crystal & system & method & remark & result \\
\hline
layered hexagonal Al$_{0.75}$Sc$_{0.25}$N with Zr donors on 6.25% of the cation sublattice and compensating metal-site vacancies on 2.08% of it, flat layers imposed & epitaxially strained to the (0001) plane of the wurtzite phase at -3% biaxial strain, single Al$_{32}$Sc$_{12}$Zr$_3$N$_{48}$ SQS & r²SCAN+rVV10 & not checked against measurements & lattice constant a 3.177 Å; lattice constant c 4.714 Å \\
polar orthorhombic (Pca21) Hf$_{0.75}$Zr$_{0.25}$O$_2$ with Ca on 3.12% of the cation sites and compensating vacancies on 1.56% of the O sites & fully relaxed, single Hf$_{23}$Zr$_8$CaO$_{63}$ SQS & r2SCAN & not checked against measurements & lattice constant a 5.260 Å; cell parameter b 5.044 Å; lattice constant c 5.088 Å \\
B3-type GaN with cation-site occupancies of 8.33% Li and 16.7% Si & fully relaxed, single Ga$_{36}$Si$_8$Li$_4$N$_{48}$ SQS & PBEsol & not checked against measurements & lattice constant a 4.442 Å \\
In-doped zinc-blende ZnO (8.33% of cation sites) with 4.17% compensating cation vacancies & fully relaxed, single Zn$_{42}$In$_4$O$_{48}$ SQS & LDA & not checked against measurements & lattice constant a 4.507 Å \\
B3-type AlN with cation-site occupancies of 4.17% Zn and 4.17% Sn & fully relaxed, single Al$_{44}$Zn$_2$Sn$_2$N$_{48}$ SQS & LDA & not checked against measurements & lattice constant a 4.372 Å \\
a (001) superlattice of perovskite BaTiO3 and BaZrO3 & 1 and 1 cation planes in turn, stress-free, space group Amm2, pseudocubic axes a ≤ b & PBEsol & not checked against measurements; its symmetry isn't settled & a 4.138 Å; unit-cell edge length b 4.138 Å; lattice parameter c 4.032 Å; formula unit volume V$_{fu}$ 69.05 Å³; mean interoctahedral B–X–B bond angle 173.6 deg; max(abs(α − 90°), abs(β − 90°), abs(γ − 90°)) 0.4 deg \\
rock salt ZnO with Li on 16.7% of the cation sites and Ga on 16.7% of the cation sites & stress-free, one quasi-random Zn32Li8Ga8O48 cell & PBEsol & not checked against measurements & lattice constant a 4.226 Å \\
layered hexagonal (held flat) AlN with Mg on 12.5% of the cation sites and Hf on 12.5% of the cation sites, with the dopants filling adjacent basal planes in turn & fully relaxed Al$_{36}$Mg$_6$Hf$_6$N$_{48}$ supercell & LDA & not checked against measurements & lattice constant a 3.393 Å; lattice constant c 4.155 Å \\
B3-type AlN with cation-site occupancies of 8.33% B and 8.33% Y & fully relaxed, single Al$_{40}$B$_4$Y$_4$N$_{48}$ SQS & PBEsol & not checked against measurements & lattice constant a 4.385 Å \\
B3-type GaN with cation-site occupancies of 8.33% Be and 8.33% Zr & fully relaxed, single Ga$_{40}$Be$_4$Zr$_4$N$_{48}$ SQS & r2SCAN & not checked against measurements & lattice constant a 4.501 Å \\
(Mg, Ti) co-doped layered hexagonal AlN with 16.7% Mg and 16.7% Ti on the cation sites, layers held flat & epitaxially strained to the (0001) plane of the wurtzite phase at -2% biaxial strain, single Al$_{32}$Mg$_8$Ti$_8$N$_{48}$ SQS & r²SCAN+rVV10 & not checked against measurements & lattice constant a 3.122 Å; lattice constant c 4.508 Å \\
zinc blende AlN with Ga on 8.33% of the cation sites and Y on 8.33% of the cation sites & stress-free, one quasi-random Al40Ga4Y4N48 cell & LDA & not checked against measurements & lattice constant a 4.421 Å \\